Computed values

## Rh3In2S2 in R-3m, no. 166
DFT-r2SCAN results
stiffness matrix element C33: 170.0 GPa
stiffness matrix element C44: 46.81 GPa
ν_VRH: 0.286
polycrystalline longitudinal elastic wave velocity v_l: 4.804 km s⁻¹
polycrystalline transverse sound velocity: 2.631 km s⁻¹
θ_D from the mean sound velocity: 334.4 K

## Al3B5N5P3 in Cm, no. 8, neutral vacant Al site (site 3 of 3), 32-atom cell, from the pure elements
rVV10 results
defect formation enthalpy ΔH_f: 4.79 eV